Calculated properties

Task: estimate the the RPA on a reaction (on r2SCAN's orbitals) result for TaSiAs in P4/nmm (reaction: uptake_O2).
Answer: RPA-calculated energy liberated on incorporation of O2 8.82 eV per molecule

Q: What does the RPA on a reaction (on r2SCAN's orbitals) give for cubic Mn3AlC in Pm-3m (reaction: uptake_O2)?
A: The RPA-calculated energy liberated on incorporation of O2 is 10.66 eV per molecule.